Computed values

We ran DFT (r2SCAN) on neutral V_P in tetragonal Mo5B2P in I4/mcm, no. 140 (P-rich) and found that its E_f is 2.9 eV.

When neutral V_Mo in triclinic copper molybdenum oxide Cu3Mo2O9 in P-1, no. 2 (site 2i at 0.44 0.33 0.29, Mo-rich) is calculated with DFT (r2SCAN), the E_f is 10.7 eV.

When a neutral S vacancy in Ag2TeS3 in Cc (site 4a at 0.26 0.46 0.68, S-rich) is calculated with DFT (r2SCAN), the E_f is 0.8 eV.

We ran DFT (r2SCAN) on a neutral Ni vacancy in Ni2Ge in P63/mmc (site 2c at 1/3 2/3 0.25, Ni-rich) (remark: Another defect let the crystal relax to a form that is 8 meV per atom lower, so the crystal may be unstable, though in a metal so small a gain may come from the sampling of k-points) and found that its E_f is -0.1 eV.

We ran r2SCAN+rVV10 on neutral V_Se in 1T-chromium diselenide (Se-rich) and found that its E_f is 1.4 eV.

We ran DFT (r2SCAN) on neutral V_Co in orthorhombic titanium cobalt silicide TiCoSi in Pnma, no. 62 (Co-rich) and found that its E_f is 2.1 eV.

When neutral V_Ge in orthorhombic scandium nickel germanide ScNiGe in Pnma, no. 62 (Ge-rich) is calculated with DFT (r2SCAN), the E_f is 3.4 eV.

When neutral V_Ba in layered perovskite In2La2BaO7 (Ba-rich) is calculated with DFT (r2SCAN), the E_f is 8.6 eV.

We ran DFT (r2SCAN) on neutral V_Ga in L21 GaTiNi2 (Ga-rich) (remark: ends as Ni on Ga's site beside a vacancy of Ni) and found that its E_f is 1.7 eV.

When a neutral Al vacancy in AgZn2AlTe4 in I-42m (Al-rich) is calculated with r2SCAN+rVV10, the E_f is 3.3 eV.

We ran DFT (r2SCAN) on neutral V_Ge in monoclinic Y5Ge2O12 in C2/m, no. 12 (Ge-rich) and found that its E_f is 7.0 eV.

We ran DFT (r2SCAN) on neutral V_O in monoclinic Sc2GeO5 in C2/c, no. 15 (site 8f at 0.03 0.31 0.55, O-rich) and found that its E_f is 4.2 eV.

We ran DFT (r2SCAN) on neutral V_Al in L12 Al3Lu in Pm-3m, no. 221 (Al-rich) and found that its E_f is 1.5 eV.

We ran DFT (r2SCAN) on neutral V_Co in monoclinic cobalt monogermanide (site 2c at 0 0 0.5, Co-rich) and found that its E_f is 0.5 eV.

We ran DFT (r2SCAN) on neutral V_Fe in monoclinic yttrium iron boride Y4Fe3B6 in C2/m, no. 12 (site 2a at 0 0 0, Fe-rich) and found that its E_f is 1.4 eV.

We ran DFT (r2SCAN) on a neutral Al vacancy in Ba3Al2Si2 in Immm (Al-rich) and found that its E_f is 1.6 eV.